HSE06 run on AuBiTe [P213, no. 198], (001) surface, 3.4 Å thick film finished: E_vac − E_CBM = 4.29 eV